## BaAs$_2$P (space group #12)
r2SCAN+rVV10 results
rms displacement u$_{rms}$ of Ba along [100] at T = 298 K: 0.110 Å
u$_{rms}$(Ba) along b at 298 K: 0.112 Å
root-mean-square displacement of barium along the c axis at 298 K: 0.109 Å
rms displacement u$_{rms}$ of As along [100] at T = 298 K: 0.111 Å
u$_{rms}$(As) along b at 298 K: 0.097 Å
root-mean-square displacement of arsenic along the c axis at 298 K: 0.109 Å

## SrV$_2$O$_6$ (space group #62)
r²SCAN results
rms displacement u$_{rms}$ of Sr along [100] at T = 298 K: 0.099 Å
u$_{rms}$(Sr) along b at 298 K: 0.075 Å
root-mean-square displacement of strontium along the c axis at 298 K: 0.090 Å
rms displacement u$_{rms}$ of V along [100] at T = 298 K: 0.066 Å
u$_{rms}$(V) along b at 298 K: 0.064 Å
root-mean-square displacement of vanadium along the c axis at 298 K: 0.084 Å

## YAlC (space group #63)
r2SCAN+rVV10 results
rms displacement u$_{rms}$ of C along [100] at T = 298 K: 0.062 Å
u$_{rms}$(C) along b at 298 K: 0.078 Å
root-mean-square displacement of carbon along the c axis at 298 K: 0.072 Å

## Ba$_2$AuScO$_4$ (space group #123)
r²SCAN results
root-mean-square displacement of barium along the c axis at 298 K: 0.082 Å
√⟨u_⊥c²⟩ of Ba at 298 K: 0.092 Å
root-mean-square displacement of gold along the c axis at 298 K: 0.070 Å
√⟨u_⊥c²⟩ of Au at 298 K: 0.103 Å
root-mean-square displacement of scandium along the c axis at 298 K: 0.090 Å
√⟨u_⊥c²⟩ of Sc at 298 K: 0.065 Å

## Cu2BeGeTe4 (space group I-4)
r2SCAN+rVV10 results
root-mean-square displacement of copper along the c axis at 298 K: 0.119 Å
√⟨u_⊥c²⟩ of Cu at 298 K: 0.118 Å
root-mean-square displacement of beryllium along the c axis at 298 K: 0.110 Å
√⟨u_⊥c²⟩ of Be at 298 K: 0.112 Å
root-mean-square displacement of germanium along the c axis at 298 K: 0.093 Å
√⟨u_⊥c²⟩ of Ge at 298 K: 0.097 Å

## AgBS$_2$ (space group #161)
r²SCAN results
root-mean-square displacement of silver along the c axis at 298 K: 0.239 Å
√⟨u_⊥c²⟩ of Ag at 298 K: 0.187 Å
root-mean-square displacement of boron along the c axis at 298 K: 0.159 Å
√⟨u_⊥c²⟩ of B at 298 K: 0.127 Å
root-mean-square displacement of sulfur along the c axis at 298 K: 0.201 Å
√⟨u_⊥c²⟩ of S at 298 K: 0.128 Å

## hexagonal ZrO (space group #189)
r²SCAN results
root-mean-square displacement of zirconium along the c axis at 298 K: 0.049 Å
√⟨u_⊥c²⟩ of Zr at 298 K: 0.051 Å
root-mean-square displacement of oxygen along the c axis at 298 K: 0.066 Å
√⟨u_⊥c²⟩ of O at 298 K: 0.063 Å

## PdRb2I2Br4 (space group I4/mmm, #139)
r2SCAN+rVV10 results
root-mean-square displacement of rubidium along the c axis at 298 K: 0.186 Å
√⟨u_⊥c²⟩ of Rb at 298 K: 0.238 Å
root-mean-square displacement of palladium along the c axis at 298 K: 0.142 Å
√⟨u_⊥c²⟩ of Pd at 298 K: 0.139 Å
root-mean-square displacement of iodine along the c axis at 298 K: 0.153 Å
√⟨u_⊥c²⟩ of I at 298 K: 0.177 Å

## InTe (space group P-6m2)
r2SCAN+rVV10 results
root-mean-square displacement of indium along the c axis at 298 K: 0.158 Å
√⟨u_⊥c²⟩ of In at 298 K: 0.144 Å
root-mean-square displacement of tellurium along the c axis at 298 K: 0.163 Å
√⟨u_⊥c²⟩ of Te at 298 K: 0.131 Å

## Mn5B6 (space group Cmmm)
r²SCAN results
rms displacement u$_{rms}$ of Mn along [100] at T = 298 K: 0.052 Å
u$_{rms}$(Mn) along b at 298 K: 0.050 Å
root-mean-square displacement of manganese along the c axis at 298 K: 0.053 Å
rms displacement u$_{rms}$ of B along [100] at T = 298 K: 0.057 Å
u$_{rms}$(B) along b at 298 K: 0.062 Å
root-mean-square displacement of boron along the c axis at 298 K: 0.065 Å

## GdLu$_7$O$_{12}$ (space group #24)
r²SCAN results
rms displacement u$_{rms}$ of Gd along [100] at T = 298 K: 0.061 Å
u$_{rms}$(Gd) along b at 298 K: 0.062 Å
root-mean-square displacement of gadolinium along the c axis at 298 K: 0.060 Å
rms displacement u$_{rms}$ of Lu along [100] at T = 298 K: 0.061 Å
u$_{rms}$(Lu) along b at 298 K: 0.061 Å
root-mean-square displacement of lutetium along the c axis at 298 K: 0.061 Å

## MgGeTeO6 (space group P-31c)
r²SCAN results
root-mean-square displacement of magnesium along the c axis at 298 K: 0.077 Å
√⟨u_⊥c²⟩ of Mg at 298 K: 0.080 Å
root-mean-square displacement of germanium along the c axis at 298 K: 0.069 Å
√⟨u_⊥c²⟩ of Ge at 298 K: 0.054 Å
root-mean-square displacement of tellurium along the c axis at 298 K: 0.062 Å
√⟨u_⊥c²⟩ of Te at 298 K: 0.050 Å